We ran r²SCAN on dilute F_N in rock-salt hafnium mononitride (Fm-3m, cubic) and found that its vacancy–solute binding energy at the most strongly binding neighbor site is 0.92 eV.